crystal; symmetry; case; functional; remark; classical thermal barrier for electron capture from the 1D configuration-coordinate model, starting charge state 0 [eV]
o-HfO2; No. 29; interstitial H atom, net spin 1 μB at charge 0 and 0 μB at charge -1, in a metastable form at charge 0; HSE06; "one charge is never the lowest (negative U); from an extrapolated curve; such barriers missed their lab check, and real ones can be far lower"; 0.08